DFT results

Crystal & Symmetry & Case & Theory & Remark & Result \\
\hline
isolated neutral V–Ir atom pair & - & zero of energy at infinitely separated atoms, lowest electronic state obtained & scalar-relativistic CCSD(T) & not checked against measurements; lacks spin-orbit coupling, which matters here & interaction energy (1 Å apart) 132.5 eV; interaction energy (1.1 Å apart) 78.00 eV; interaction energy (1.2 Å apart) 44.88 eV; interaction energy (1.3 Å apart) 24.14 eV; interaction energy (1.4 Å apart) 11.69 eV; interaction energy (1.5 Å apart) 4.320 eV \\
Mn-decorated (11-22)[1-100] symmetric tilt grain boundary in hcp Ru & - & substitutional (Ru replaced), solute loading 1.06 atoms per nm² & LDA + Landauer transport & the same calculation in r2SCAN missed its lab check on pure metals' clean boundaries; the functionals differ widely on the added resistance; what a magnetic solute adds depends strongly on the functional; may not be converged & specific resistance added to the clean boundary's 0.028 fΩ m²; specific resistance 0.418 fΩ m²; mean electron reflection probability 41.3 %; Landauer conductance per area 0.9866 ×10¹⁵ S/m² \\
amorphous In-Ga-Zn oxide (In:Ga:Zn = 2:1:1) & - & O atom (neighbours Ga at 1.85 Å (which has 4 O), Zn at 1.95 Å (4 O), Zn at 2.05 Å (5 O), Zn at 2.07 Å (4 O); 2.57 Å from the defect) at interstitial H (charge -1; as H on metal; nearest metals Zn at 1.7 Å, Zn at 1.8 Å, In at 2.1 Å, In at 3.1 Å and In at 3.3 Å) & r²SCAN & such values missed their lab check; a learned potential made the glass; usually not the lowest form at this charge; the sign means little, as η is near 1 & quadrupole coupling C_Q of ¹⁷O -2.40 MHz; field-gradient asymmetry η 0.91 \\
α-quartz silica & - & Cu in an interstitial position paired with C on the O site, charge -1, atom: Cu with 2 O at 1.79 to 1.87 Å, part of the defect & r2SCAN ΔSCF & such values missed their lab check, which had only other elements & core-level Cu 2p binding-energy shift (relative to interstitial Cu at charge +1) -2.39 eV; initial-state part of the Cu 2p shift (relative to interstitial Cu at charge +1) -2.02 eV; final-state (screening) part of the Cu 2p shift (relative to interstitial Cu at charge +1) -0.37 eV \\
the gas-phase reaction AlH(CH3)F → AlF + CH4 & - & - & optB88-vdW//PBE0-D3(BJ) & the same calculation in ωB97M-V missed its lab check on main-group barriers & activation enthalpy at 298 K (one step) 313.0 kJ/mol \\
alpha-alumina & - & Er on the Al site & r²SCAN & - & unpaired electrons outside 4f shells (charge +1) 1; unpaired electrons outside 4f shells (charge 0) 0.0 \\
(0001) face of beta-Si$_{3}$N$_{4}$ carrying 6.0 NH$_{2}$ sites and 6.0 NH sites per nm² & - & band of the bend of NH bonded to two Si (the 2nd highest in wavenumber of 4 such; one mode per cell) at the reacting site before the step N-HfCl3* + NH3 → N-HfCl2(NH2)* + HCl (earlier: HfCl4 binds at N-H and loses Cl as HCl), slab model with a cell area of 1.5 nm² & GGA-PBEsol & such values missed their lab check in r2SCAN+rVV10 & harmonic wavenumber 1120 cm-1 \\
tetragonal (P42/nmc) HfO2 with Ti on 6.25% of the cation sites & - & stress-free, one quasi-random Hf30Ti2O64 cell & LDA & the same calculation in r2SCAN+rVV10 missed its lab check & energy relative to the polar Pca21 phase 58.7 meV per formula unit \\
free-standing brookite TiO$_{2}$(001) slab with 3 cation layers & - & pristine surface, indexed using lattice parameters 9.2, 5.4 and 5.1 Å & r2SCAN+rVV10 & not checked against measurements; it may have no barrier to the lower form; only metastable & mean cation Bader charge in cation layer 1 (counted from the surface, mean of both faces) 2.28 e; mean cation Bader charge in cation layer 2 (counted from the surface, mean of both faces) 2.34 e \\
ZnO(0001) (wurtzite, hydroxylated, 5.6 bridging OH/nm²) & - & C atom (in C3H9Si; bonded to 3 H and Si; one of 3 alike) of the adsorbed product of the step O-H* + SiMe3(NMe2) → O-SiMe3* + HNMe2, θ = 0.92 nm⁻² & HSE06 ΔSCF on r2SCAN+rVV10 geometries & its lab check passed, but had no case like this; the slab has an unscreened polarization field; the slab's own field lowers the top's lines by roughly 0.2 eV against the substrate's; the product may have lower forms & core-level C 1s binding energy (from the vacuum level of the adsorbate-free surface, calibrated to one measured line) 287.93 eV \\
silicon & - & Sb–vacancy pair, total magnetic moment 1 μB for q = 0 and 0 μB for q = -1, metastable configuration at q = 0 & r²SCAN & the spin is unsure; may be a broken-symmetry spin state; it has rearranged away from the named sites; a lower electronic state was found; one vibration describes it poorly; such values missed their lab check & Huang Rhys factor (charge 0, from the geometry of charge -1) 16; effective phonon energy (charge 0, along the 0/-1 configuration coordinate) 9 meV; Huang Rhys factor (charge -1, from the geometry of charge 0) 26; effective phonon energy (charge -1, along the 0/-1 configuration coordinate) 15 meV; emission width at 0 K (hole capture at charge -1) 0.03 eV \\
clean (100) surface of TiN & - & reaction [C4H4N]* + MoO2Cl2 → Cl* + [C4H4N]MoO2Cl* at a full inhibitor layer of pyrrole (bound by pyrrole → C4H4N* + ½ H2; 3.9 per nm²), less one molecule per cell,, surface cell area 1.78 nm², p = 10 Pa & transition-state theory on r2SCAN+rVV10 & not checked against measurements; from a constrained structure, not a true saddle; the top lies beyond the product, and no barrier on the way was located; with estimated vibrations & log10 of the prefactor of the reaction from the adsorbed state in s⁻¹ (400 °C) 13.2 \\
rhenium & P6$_{3}$/mmc, hexagonal & Cu in solid solution & r²SCAN & this method missed its lab check on differences between solutes & equilibrium activation energy of diffusion by vacancies, from its most stable site 4.92 eV \\
N_O in amorphous In-Ga-Zn-O (In:Ga:Zn = 1:2:1) & - & in place of an O atom that had three Ga neighbors at 1.82, 1.85 and 2.09 Å, Fermi level at the bottom of the conduction band, with 1/2 N$_{2}$ and 1/2 O$_{2}$ as references & r²SCAN & a learned potential made the glass; not checked against measurements, and a related check on crystals missed; one site in one model; includes a lasting rearrangement of the glass & formation energy (charge +1) 4.43 eV \\
reaction Rh(CH$_{2}$CHCH$_{2}$)(CO)$_{2}$(g) + Si$_{2}$H$_{6}$(g) → Rh(SiH$_{3}$)(CO)$_{2}$(g) + SiH$_{3}$CH$_{2}$CHCH$_{2}$(g) & - & - & ωB97X-D3(BJ) & - & transition-state entropy at 298 K and 1 bar (relative to the separated reactants, singlet path, step 2 of 2) -178.5 J/(mol K); zero-point contribution to the transition-state enthalpy (relative to the separated reactants, singlet path, step 2 of 2) 9.8 kJ/mol \\
reaction Mo((CH3)3CN)2(N(CH3)2)2(g) + 6 HCHO(g) → Mo(s) + 4 C2H2(g) + 4 HCN(g) + 6 CO(g) + 15 H2(g) & - & - & ωB97M(2) with measured sublimation enthalpies & the same calculation in ωB97M-V missed its lab check & reaction enthalpy at 298 K 16.68 eV \\